A C atom (bonded to H, 2 C and Ir, and to Ir of the surface) of intact adsorbed (1,3-cyclohexadiene)(methylcyclopentadienyl)iridium on Ir(111), with a quarter layer of O in fcc hollows (2×2) (coverage 0.98 per nm²) was studied in r2SCAN+rVV10, where its bond length C-H equals 1.24 Å, its bond length C-C equals 1.48 Å, its bond length C-Ir equals 2.21 Å, its bond length C-Ir (to the surface) equals 2.11 Å and its height above the adsorbate-free surface's top heavy atom equals 1.0 Å.
A Ga atom (bonded to 4 O; 3.39 Å from the defect) at interstitial H (charge +1; as a hydroxyl; nearest metals Ga at 2.3 Å, Ga at 2.4 Å, Ga at 2.5 Å, Ga at 2.8 Å and Ga at 3.4 Å) in amorphous ternary oxide containing indium and gallium in a mole ratio of 1 to 5 was studied in DFT-r2SCAN (remark: not checked against measurements; a learned potential made the glass; includes a lasting rearrangement of the glass; without the cell's charged background, about 0.2 eV higher per unit of positive charge; with the core hole its sign may differ), where its initial-state Ga 1s binding-energy shift (relative to its element's mean in the defect-free film) equals -0.25 eV and its initial-state Ga 1s binding-energy shift (relative to the same atom without the defect) equals 0.01 eV.
Within DFT-HSE06, an O vacancy with added H near the interface of amorphous HfO2 on amorphous InGaZn4O7 (1.0 Å into the amorphous HfO2 from interface 1) (remark: one site in one model; the passivant doesn't stay bonded at the defect; its depth differs with its charge) is found to have a net spin moment (charge state +3) of 0.00 μB, a length of the H atom's shortest bond, to O (charge state +3) of 0.983 Å and an intrinsic atomic orbital (IAO) charge of the H atom (charge state +3) of 0.36 e.
Within LAK with a full core hole on r2SCAN geometries, an O atom (neighbours Ga at 1.79 Å (which has 4 O), Ga at 1.88 Å (3 O), Zn at 2.03 Å (6 O); 2.68 Å from the defect) at an O vacancy (charge 0; the missing O was bonded to 1 In and 2 Ga; nearest metals Ga at 1.2 Å, In at 1.9 Å, Ga at 2.1 Å, Ga at 3.3 Å and Zn at 3.4 Å) in amorphous In-Ga-Zn oxide (In:Ga:Zn = 2:1:2) (1 eV broadening, energy scale calibrated to ZnO's measured peak) (remark: not checked against measurements; a learned potential made the glass; it may ionize in a larger cell) is found to have a peak cross-section of the O K-edge absorption (1st of 3 peaks) of 1.00 Mb, a peak cross-section of the O K-edge absorption (2nd of 3 peaks) of 0.80 Mb and a peak cross-section of the O K-edge absorption (3rd of 3 peaks) of 0.50 Mb.
Within PBE0-D3(BJ), the gas-phase reaction Ru(C2H5)Cp(CO)2 → RuHCp(CO)2 + C2H4 (remark: the same calculation in ωB97M-V missed its lab check on main-group barriers; a bond opens before this saddle, over an unknown barrier) is found to have an activation enthalpy at 298 K (one step) of 199.5 kJ/mol and an activation entropy at 298 K and 1 bar (one step) of 2 J/(mol K).
a V_O filled by two H in amorphous In-Ga-Zn-O, In:Ga:Zn = 3:2:1 (8 sampled sites that can trap electrons, Fermi level at the conduction band minimum) was studied in DFT-r2SCAN (remark: a learned potential made the glass; not checked against measurements), where its share of sites whose stable charge is +2 equals 100 %.
A C atom (in C2H5Zn; bonded to 2 H, C and Zn) of reacted ZnEt2 (split into C2H5Zn (on W) and C2H5 (on W)) on pristine W(110) (coverage 0.88 per nm²) was studied in r2SCAN ΔSCF on r2SCAN+rVV10 geometries (remark: its lab check passed, but had no case like this; other products may be lower), where its core-level C 1s binding energy (from the Fermi level, calibrated to one measured line) equals 283.12 eV.
Within RPBE ΔSCF on r2SCAN+rVV10 geometries, an O atom (bonded to N, and to Si of the surface) of intact adsorbed NO on bare NiSi (010) substrate (Pnma axes, b < a, c) (coverage 0.89 per nm²) (remark: not checked against measurements; the thin slab distorts; the surface is metastable, as it has a lower form; at best metastable, as a reacted form is lower) is found to have a core-level O 1s binding-energy shift (relative to O bonded to 2 H in gaseous H2O, after adding the adsorbate-free surface's work function) of -4.28 eV.
An Al atom (bonded to 2 Cl and C, and to 3 Rh of the surface) of intact adsorbed AlMeCl2 on pristine Rh(111) (coverage 1.01 per nm²) was studied in r2SCAN ΔSCF on r2SCAN+rVV10 geometries (remark: not checked against measurements), where its core-level Al 2p3/2 binding-energy shift (relative to Al bonded to C and 2 Cl in gaseous AlMeCl2, after adding the adsorbate-free surface's work function) equals -2.97 eV, its initial-state part of the Al 2p3/2 shift (relative to Al bonded to C and 2 Cl in gaseous AlMeCl2, after adding the adsorbate-free surface's work function) equals 0.01 eV and its final-state (screening) part of the Al 2p3/2 shift (relative to Al bonded to C and 2 Cl in gaseous AlMeCl2, after adding the adsorbate-free surface's work function) equals -2.98 eV.
the isolated neutral Mn–Te diatomic system (lowest electronic state found, head-on collision, by centre-of-mass energy) was studied in scalar-relativistic MP2 (remark: not checked against measurements), where its distance of closest approach (at 3000 eV) equals 0.4403 Å.
gaseous WCl5 (name: tungsten pentachloride) was studied in ωB97X-D3(BJ), where its shortest W-Cl distance (center to ligand) equals 2.218 Å, its longest W-Cl distance (center to ligand) equals 2.297 Å, its smallest Cl-W-Cl angle equals 89 degrees and its largest Cl-W-Cl angle equals 177 degrees.
A complex of a missing N atom and a Sc atom occupying a Ga lattice site in gallium nitride (GaN) (net spin 0 μB at charge +3 and 1 μB at charge +2, in a metastable form at charge +3) was studied in DD-r2SCAN (remark: the pair isn't bound at some charges; such values missed their lab check), where its relaxation energy (charge +3, from the geometry of charge +2) equals 0.70 eV, its Huang Rhys factor (charge +3, from the geometry of charge +2) equals 29, its effective phonon energy (charge +3, along the +3/+2 configuration coordinate) equals 20 meV, its relaxation energy (charge +2, from the geometry of charge +3) equals 0.77 eV, its Huang Rhys factor (charge +2, from the geometry of charge +3) equals 30 and its effective phonon energy (charge +2, along the +3/+2 configuration coordinate) equals 22 meV.
Within r2SCAN + spin-orbit coupling, LiIr (space group No. 187) (remark: not checked against measurements) is found to have an electron-phonon coupling constant λ of 0.373, a transport electron-phonon coupling constant λ_tr (along a) of 0.561, a transport electron-phonon coupling constant λ_tr (along c) of 0.455 and a logarithmic average phonon energy ω_log of 13.9 meV.
An O atom (bonded to 3 In and 1 Ga at 1.96 to 2.31 Å) in amorphous multicomponent oxide with In, Ga and Zn cations in a mole ratio of 2:2:1 (defect-free, quenched sample 1) was studied in LAK on r2SCAN geometries (remark: such values missed their lab check; a learned potential made the glass), where its quadrupole coupling C_Q of ¹⁷O equals -2.10 MHz.
Within RPBE on r2SCAN+rVV10 geometries, single Sb atom on suspended single-layer 1T-ZrS2 with one V_S in the top face (remark: not checked against measurements; may not be converged) is found to have a barrier to pass through the sheet from where it lands (from above) of 3.25 eV and a barrier to pass through the sheet from where it lands (from below) of 1.87 eV.
Tetrakis(ethylmethylamido)hafnium adsorbed on bare amorphous Al2O3 (1.11 nm² cell) was studied in r2SCAN+rVV10 (remark: crowded by its periodic images; includes a rearrangement of the surface; one patch of a glass that a learned potential made), where its shortest distance from the molecule's N to the surface's Al equals 1.91 Å, its shortest distance from the molecule's Hf to the surface's O equals 2.17 Å, its elongation of the molecule's most stretched Hf-N bond on adsorption equals 16 % and its net Bader charge of the adsorbed molecule equals -0.15 e.